Simulation summary

CCSD(T) with measured sublimation enthalpies predicts that the reaction W(C6H6)2(g) + 12 O3(g) → W(s) + C6H6(g) + 6 CO2(g) + 3 H2(g) + 12 O2(g) has a reaction enthalpy at 298 K of -46.12 eV.